Calculated properties

formula	symmetry	case	functional	result
BiSbSe2Te	R3m	sheet, 2 layers	PBE+D3(BJ)	mean nearest-neighbour distance 2.903 angstrom; vertical height h between the lowest and highest atoms 16.86 angstrom; mean interlayer d-spacing 9.635 angstrom
(110)-oriented FeCo4 surface	I4/mmm, tetragonal	5.3 Å film	DFT-PBE	mean nearest-neighbour distance 2.453 angstrom; geometric slab thickness excluding atomic radii 3.536 angstrom; closest atom–atom distance 2.435 angstrom
(001)-oriented PdSi surface	P4/nmm, tetragonal	15.1 Å film	DFT-PBE	mean nearest-neighbour distance 2.465 angstrom; geometric slab thickness excluding atomic radii 13.25 angstrom; closest atom–atom distance 2.389 angstrom
(001)-oriented CoNi2Si6 surface	Immm, orthorhombic	11.3 Å film	DFT-PBEsol	mean nearest-neighbour distance 2.294 angstrom; geometric slab thickness excluding atomic radii 9.474 angstrom; closest atom–atom distance 2.249 angstrom
VNbC2	R-3m	(10-10) surface, 4.4 Å film	DFT-PBE	mean nearest-neighbour distance 2.008 angstrom; geometric slab thickness excluding atomic radii 3.839 angstrom; closest atom–atom distance 1.879 angstrom
(001)-oriented fcc Co surface	-	15.6 Å film	DFT-PBEsol	mean nearest-neighbour distance 2.430 angstrom; geometric slab thickness excluding atomic radii 13.78 angstrom; closest atom–atom distance 2.405 angstrom
PbCdTe2	R3m	sheet, 1 layer	r2SCAN+D3(BJ)	mean nearest-neighbour distance 2.881 angstrom; vertical height h between the lowest and highest atoms 5.363 angstrom; a 4.544 angstrom
(110)-oriented CsCl-type RuTi surface	-	6.5 Å film	DFT-PBE	mean nearest-neighbour distance 2.617 angstrom; geometric slab thickness excluding atomic radii 4.331 angstrom; closest atom–atom distance 2.577 angstrom
(11-20)-oriented Ga2AuBi3 surface	P6/mmm, hexagonal	5.4 Å film	DFT-PBEsol	mean nearest-neighbour distance 2.794 angstrom; geometric slab thickness excluding atomic radii 3.122 angstrom; closest atom–atom distance 2.675 angstrom
PbGeBr2I2	P2/m	sheet, 3 layers	rVV10	mean nearest-neighbour distance 2.987 angstrom; vertical height h between the lowest and highest atoms 17.24 angstrom; mean interlayer d-spacing 6.640 angstrom
(010)-oriented PtPdSe4 surface	P21/c, monoclinic	8.9 Å film	DFT-PBEsol	mean nearest-neighbour distance 2.385 angstrom; geometric slab thickness excluding atomic radii 7.741 angstrom; closest atom–atom distance 2.366 angstrom
(110)-oriented Li2AuGa surface	F-43m, cubic	10.9 Å film	DFT-r2SCAN	mean nearest-neighbour distance 2.604 angstrom; geometric slab thickness excluding atomic radii 8.889 angstrom; closest atom–atom distance 2.551 angstrom